DFT results

At the RPBE//r2SCAN+rVV10 level, the removal of one surface atom as SiCl3(g) on initially bare 4H-SiC(11-20), after adsorbing 11.2 HCl per nm² (1.07 nm² cell) (remark: not checked against measurements; a rebuilt layer, which a real surface needn't reach; an upper bound) shows an E_rem, lowest value among the sites found, any ligands sourced from the surface of 2.89 eV.
At the r2SCAN+rVV10 level, the removal of one surface atom as Ge(g) on initially bare Ge(100), with buckled dimers (p(2×2)), after adsorbing 9.4 S per nm² (1.28 nm² cell) (remark: not checked against measurements; a rebuilt layer, which a real surface needn't reach; an upper bound) shows an E_rem, lowest value among the sites found, any ligands sourced from the surface of 5.15 eV.
At the rev-vdW-DF2//r2SCAN+rVV10 level, the removal of one surface atom as W(g) on initially clean W(110) after adsorption of 1.2 Br atoms per nm² (surface area of 0.85 nm² per cell) (remark: not checked against measurements; an upper bound) shows an E_rem, lowest value among the sites found, any ligands sourced from the surface of 10.12 eV.